When 2H-AgAlO$_2$ (+3% strain along [0001], no Poisson relaxation) is calculated with r²SCAN, the elastic strain energy is 14.55 meV/atom and the σ (uniaxial, tension positive) is 13.50 GPa. We ran GGA-PBEsol on tetragonal Mg$_2$CdZnO$_4$ (space group I$\bar{4}$2m, #121) (under biaxial strain of +2.4% in the (001) plane) and found that its elastic strain energy is 3.127 meV/atom and its mean in-plane normal stress in the tension-positive convention is 1.557 GPa. When GeC (space group P-6m2) (-1% biaxial strain in the (0001) plane) is calculated with r²SCAN, the elastic strain energy is 3.975 meV/atom and the mean in-plane normal stress in the tension-positive convention is -5.100 GPa. When trigonal K$_3$HCl$_2$ (space group P$\bar{3}$m1, #164) (+0.75% [11$\bar{2}$0] uniaxial strain) is calculated with DFT-LDA, the elastic strain energy is 0.090 meV/atom and the σ (uniaxial, tension positive) is 0.151 GPa. When BeSe (space group P4/nmm) (-1% uniaxial strain along [100]) is calculated with GFN1-xTB (tight binding), the elastic strain energy is 0.644 meV/atom and the σ (uniaxial, tension positive) is -1.105 GPa. We ran PET-MAD-S 1.6 (machine-learned potential) on rhombohedral BiAlO$_3$ (space group R3c, #161) (under +4.5% shear between [1$\bar{1}$00] and [11$\bar{2}$0]) and found that its elastic strain energy is 6.997 meV/atom and its shear stress is 4.511 GPa. When SnGe3Si6 (space group Imm2) (+3% biaxial strain in the (100) plane, other dimensions held) is calculated with GGA-PBEsol, the elastic strain energy is 22.59 meV/atom and the mean in-plane normal stress in the tension-positive convention is 5.129 GPa. We ran GGA-PBEsol on monoclinic Mg$_2$CdHgSe$_4$ (space group Pm, #6) (under biaxial strain of +1.5% in the (100) plane) and found that its elastic strain energy is 2.218 meV/atom and its mean in-plane normal stress in the tension-positive convention is 0.830 GPa. We ran PET-OMAD-S (machine-learned potential) on tetragonal Hf$_4$RhIn (space group P4/mmm, #123) (under biaxial strain of +2.4% in the (001) plane) and found that its elastic strain energy is 6.868 meV/atom and its mean in-plane normal stress in the tension-positive convention is 2.423 GPa. We ran GGA-PBEsol on rhombohedral Mg$_2$Hg$_2$ZnS$_5$ (space group R3m, #160) (under biaxial strain of -1.5% in the (11$\bar{2}$0) plane) and found that its elastic strain energy is 2.939 meV/atom and its mean in-plane normal stress in the tension-positive convention is -1.352 GPa. We ran PET-OMat-S+D3(BJ) (machine-learned potential) on calcite-type MgCO$_3$ (-4.5% strain along [1$\bar{1}$00], no Poisson relaxation) and found that its elastic strain energy is 16.96 meV/atom and its σ (uniaxial, tension positive) is -13.28 GPa. When orthorhombic Sr$_2$CdAsSb (space group Cmc2$_1$, #36) (under biaxial strain of +1% in the (010) plane) is calculated with r²SCAN, the elastic strain energy is 1.591 meV/atom and the mean in-plane normal stress in the tension-positive convention is 0.798 GPa. We ran rigid-ion Morse (force field) on thortveitite-type Sc$_2$Si$_2$O$_7$ (+1% [001] uniaxial strain) and found that its elastic strain energy is 0.712 meV/atom and its σ (uniaxial, tension positive) is 1.948 GPa. We ran r²SCAN on RbSrCO3F (space group P-6m2) (+1% biaxial strain in the (10-10) plane) and found that its elastic strain energy is 1.014 meV/atom and its mean in-plane normal stress in the tension-positive convention is 0.953 GPa. We ran GGA-PBEsol on cubic LiCu$_3$TiTe$_4$ (space group P$\bar{4}$3m, #215) (under biaxial strain of +3% in the (111) plane) and found that its elastic strain energy is 7.820 meV/atom and its mean in-plane normal stress in the tension-positive convention is 1.732 GPa. We ran DFT-LDA on NbAs (space group I41md) (+2% biaxial strain in the (110) plane) and found that its elastic strain energy is 16.45 meV/atom and its mean in-plane normal stress in the tension-positive convention is 7.571 GPa. When trigonal KCaBiI$_6$ (space group P312, #149) (under biaxial strain of +0.8% in the (0001) plane) is calculated with r²SCAN, the elastic strain energy is 0.431 meV/atom and the mean in-plane normal stress in the tension-positive convention is 0.186 GPa. We ran PET-MAD-S 1.6 (machine-learned potential) on orthorhombic GeSiO$_4$ (space group Cmmm, #65) (under biaxial strain of -2% in the (001) plane) and found that its elastic strain energy is 10.37 meV/atom and its mean in-plane normal stress in the tension-positive convention is -10.18 GPa. We ran GGA-PBEsol on wurtzite CdS (-1.5% [1$\bar{1}$00] uniaxial strain) and found that its elastic strain energy is 0.939 meV/atom and its σ (uniaxial, tension positive) is -0.720 GPa. We ran GGA-PBEsol on Ba2Sr2P2O (space group I4/mmm) (+2% biaxial strain in the (001) plane, other dimensions held) and found that its elastic strain energy is 8.613 meV/atom and its mean in-plane normal stress in the tension-positive convention is 2.382 GPa. We ran SevenNet-l3i5 (machine-learned potential) on inverse perovskite La$_3$InO (+0.75% [110] uniaxial strain) and found that its elastic strain energy is 0.219 meV/atom and its σ (uniaxial, tension positive) is 0.348 GPa. When monoclinic CuAlSTe (space group Cc, #9) (under biaxial strain of +2% in the (001) plane) is calculated with PET-OMAD-S+D3(BJ) (machine-learned potential), the elastic strain energy is 3.304 meV/atom and the mean in-plane normal stress in the tension-positive convention is 1.249 GPa. When hexagonal Mg$_3$N$_2$ (space group P6$_3$/mmc, #194) (under biaxial strain of -0.75% in the (0001) plane) is calculated with DFT-LDA, the elastic strain energy is 1.490 meV/atom and the mean in-plane normal stress in the tension-positive convention is -2.373 GPa. When rhombohedral LaAuO$_2$ (space group R$\bar{3}$m, #166) (under biaxial strain of +1.5% in the (0001) plane) is calculated with GGA-PBEsol, the elastic strain energy is 3.877 meV/atom and the mean in-plane normal stress in the tension-positive convention is 2.323 GPa. When rhombohedral Cs$_4$ZnP$_2$ (space group R$\bar{3}$m, #166) (under biaxial strain of -1.6% in the (0001) plane) is calculated with GGA-PBEsol, the elastic strain energy is 2.273 meV/atom and the mean in-plane normal stress in the tension-positive convention is -0.574 GPa. We ran MACE-MPA-0 (machine-learned potential) on monoclinic CuHg$_2$InTe$_4$ (space group Cm, #8) (under biaxial strain of +3.6% in the (010) plane) and found that its elastic strain energy is 16.32 meV/atom and its mean in-plane normal stress in the tension-positive convention is 2.094 GPa. We ran GGA-PBEsol on cubic Ba$_2$AlNbO$_6$ (space group Fm$\bar{3}$m, #225) (-1.2% [111] uniaxial strain) and found that its elastic strain energy is 1.766 meV/atom and its σ (uniaxial, tension positive) is -3.792 GPa. When cubic FeSi (space group Pm$\bar{3}$m, #221) (under biaxial strain of +1% in the (110) plane) is calculated with HSE, the elastic strain energy is 2.840 meV/atom and the mean in-plane normal stress in the tension-positive convention is 4.480 GPa. When Ba4As2HBr (space group R-3m) (+3% biaxial strain in the (0001) plane, other dimensions held) is calculated with SevenNet-0 (machine-learned potential) (remark: doubtful: it relaxed to a cell whose proportions differ from the given one's by over 8%), the elastic strain energy is 13.71 meV/atom and the mean in-plane normal stress in the tension-positive convention is 2.076 GPa. When Sc2SSe2 (space group Immm) (-1.5% biaxial strain in the (001) plane) is calculated with PET-OMat-S+D3(BJ) (machine-learned potential), the elastic strain energy is 5.220 meV/atom and the mean in-plane normal stress in the tension-positive convention is -2.549 GPa. When tetragonal NiCu$_2$ (space group I4/mmm, #139) (-2.4% strain along [110], no Poisson relaxation) is calculated with PET-OMAD-S (machine-learned potential), the elastic strain energy is 4.397 meV/atom and the σ (uniaxial, tension positive) is -5.550 GPa. When tetragonal NbAuAl$_2$ (space group P4/mmm, #123) ((100) biaxial strain, ε$_∥$ = +2%, ε$_⊥$ = 0) is calculated with PET-OMat-S (machine-learned potential), the elastic strain energy is 11.73 meV/atom and the mean in-plane normal stress in the tension-positive convention is 5.482 GPa.